Q: What does HSE06 ΔSCF on r²SCAN geometries give for a Zn atom (with a share of the trapped electrons; neighbours O at 1.93, 2.03 and 2.07 Å; nearest metal Ga at 2.48 Å; 1.55 Å from the defect) at an O vacancy holding one H (charge -1; as H on metal; the missing O was bonded to 2 Ga and 2 Zn; nearest metals Zn at 1.6 Å, Ga at 1.8 Å, Ga at 2.1 Å, Zn at 2.2 Å and Ga at 3.2 Å) in a-Ga-Zn-O (cation ratio Ga:Zn = 5:1) (remark: not checked against measurements; a learned potential made the glass; metals trap two of the electrons; without the cell's charged background, about 0.2 eV higher per unit of positive charge)?
A: The core-level Zn 2p binding-energy shift (relative to its element's mean in the defect-free film) is -0.53 eV.